Computed values

DFT (r2SCAN) gives an O atom (bonded to 2 Ga and 1 Zn; 3.91 Å from the defect) at an O vacancy (charge +2; the missing O was bonded to 2 Ga and 1 Zn; nearest metals Ga at 2.1 Å, Ga at 2.7 Å, Zn at 2.7 Å, Ga at 3.4 Å and Zn at 3.9 Å) in amorphous InGaZnO₄ quenched at 270 K/ps (remark: not checked against measurements; a learned potential made the glass; without the cell's charged background, about 0.2 eV higher per unit of positive charge; with the core hole its sign may differ) an O 1s binding energy shift in the initial-state approximation, relative to the O mean in the pristine film of 0.14 eV and an initial-state O 1s core-level binding energy shift relative to the same atom in the defect-free structure of 0.51 eV. DFT (r2SCAN) gives an O atom (bonded to 1 In, 1 Ga and 1 Zn; 2.77 Å from the defect) at an O vacancy (charge 0; the missing O was bonded to 3 In and 1 Ga; nearest metals In at 1.8 Å, Ga at 1.9 Å, In at 2.6 Å, In at 3.4 Å and In at 3.6 Å) in a-InGaZnO (In:Ga:Zn = 2:1:1) (remark: not checked against measurements; a learned potential made the glass; with the core hole its sign may differ) an O 1s binding energy shift in the initial-state approximation, relative to the O mean in the pristine film of -0.40 eV and an initial-state O 1s core-level binding energy shift relative to the same atom in the defect-free structure of -0.12 eV.